Simulation summary

DFT-PBE gives ordered Sn₀.₂₅Si₀.₂₅Ge₀.₅ (space group No. 160) a volume per atom of 26 Å^3/atom.
HSE06@PBE predicts that Na3HF2 (space group C2/m) (+1.6% uniaxial strain along [100]) has a computed minimum vertical band gap of 5.362 eV.